Calculated properties

Task: estimate the LC-ωPBE-D3(BJ)/SMD//B3LYP-D4 with no outer waters result for the aqueous conversion of [Ga(CH2N5)(CH3N5)(OH)2(H2O)] (trigonal bipyramidal, singlet, ligand bound by 2 ring N, protonated at ring N) to [Ga(CH3N5)2(OH)3] (trigonal bipyramidal, singlet, ligand bound by 2 ring N, protonated at ring N ×2) (balanced by liquid water; ligand, in any protonation state: 5-aminotetrazolate) (remark: not checked against measurements).
Answer: standard Gibbs energy change (ΔG°, 25 °C) 3.4 kJ/mol

Task: estimate the LC-ωPBE-D3(BJ)/SMD//B3LYP-D4 with no outer waters result for the aqueous conversion of [Cu(C10H13N2O8)]⁻ (distorted octahedral, doublet, ligand bound by 2 amine N and 4 carboxyl O, protonated at carboxyl O) to [Cu(C10H13N2O8)(H2O)]⁻ (square pyramidal, doublet, ligand bound by 2 amine N and 2 carboxyl O, protonated at carboxyl O) (balanced by liquid water; ligand, in any protonation state: ethylenediaminetetraacetate) (remark: not checked against measurements).
Answer: standard Gibbs energy change (ΔG°, 25 °C) 17.6 kJ/mol

Q: What does ωB97M-V/SMD//B3LYP-D4 with 12 explicit outer waters and a learned potential's vibrations give for the aqueous conversion of [Sn(C2H8N2)(C2H9N2)(OH)]²⁺ (seesaw, singlet, ligand bound by 3 amine N, protonated at amine N) to [Sn(C2H8N2)2]²⁺ (seesaw, singlet, ligand bound by 4 amine N) (balanced by liquid water; ligand, in any protonation state: ethylenediamine) (remark: not checked against measurements; unsure by about 10 kJ/mol)?
A: The standard Gibbs energy change (ΔG°, 25 °C) is 3.0 kJ/mol.

Task: estimate the r2SCAN-D4/SMD//B3LYP-D4 with no outer waters result for the aqueous conversion of [Zr(C4H4O5)(H2O)5]²⁺ (distorted capped trigonal prismatic, singlet, ligand bound by 1 alcohol O and 1 carboxyl O, protonated at carboxyl O) to [Zr(C4H4O5)(H2O)6]²⁺ (dodecahedral, singlet, ligand bound by 1 alcohol O and 1 carboxyl O, protonated at carboxyl O) (balanced by liquid water; ligand, in any protonation state: L-malate) (remark: not checked against measurements).
Answer: standard Gibbs energy change (ΔG°, 25 °C) 6.9 kJ/mol

Q: What does r2SCAN-D4/SMD//B3LYP-D4 with no outer waters give for the aqueous conversion of [Hg(C6H5N3)(H2O)5]²⁺ (distorted octahedral, singlet, ligand bound by 1 ring N, protonated at ring N) to [Hg(C6H5N3)(H2O)3]²⁺ (seesaw, singlet, ligand bound by 1 ring N, protonated at ring N) (balanced by liquid water; ligand, in any protonation state: benzotriazole) (remark: not checked against measurements)?
A: The standard Gibbs energy change (ΔG°, 25 °C) is 3.1 kJ/mol.

Q: What does ωB97M-V/SMD//B3LYP-D4 with 12 explicit outer waters and a learned potential's vibrations give for the aqueous conversion of [Ta(C4H3O6)(OH)4]²⁻ (octahedral, singlet, ligand bound by 1 alcohol O and 1 carboxyl O, protonated at alcohol O) to [TaO(C4H3O6)(OH)2]²⁻ (octahedral, singlet, ligand bound by 1 alcohol O and 2 carboxyl O, protonated at alcohol O) (balanced by liquid water; ligand, in any protonation state: L-tartrate) (remark: not checked against measurements; unsure by about 10 kJ/mol)?
A: The standard Gibbs energy change (ΔG°, 25 °C) is 0.0 kJ/mol.

Q: What does PBE0-D3(BJ)/SMD//B3LYP-D4 with no outer waters give for the aqueous conversion of [Pb(CH2N5)(OH)(H2O)3] (roughly square pyramidal, singlet, ligand bound by 1 ring N) to [Pb(CH2N5)(OH)(H2O)2] (seesaw, singlet, ligand bound by 1 ring N) (balanced by liquid water; ligand, in any protonation state: 5-aminotetrazolate) (remark: not checked against measurements)?
A: The standard Gibbs energy change (ΔG°, 25 °C) is -10.8 kJ/mol.

Q: What does ωB97M-V/SMD//B3LYP-D4 with no outer waters give for the aqueous conversion of [Pb(C6H5O2)(H2O)2]⁺ (distorted seesaw, singlet, ligand bound by 1 phenolic O and 1 phenolic OH, protonated at coordinated phenolic O) to [Pb(C6H5O2)(H2O)4]⁺ (square pyramidal, singlet, ligand bound by 1 phenolic O, protonated at phenolic O) (balanced by liquid water; ligand, in any protonation state: catecholate) (remark: not checked against measurements)?
A: The standard Gibbs energy change (ΔG°, 25 °C) is 20.2 kJ/mol.